Calculations on SrCa3Ag6Ga2 (R3m, No. 160) with PET-MAD-S 1.6 (machine-learned potential) (remark: without LO-TO splitting) yield a highest-frequency Γ mode without LO–TO splitting of 181 1/cm.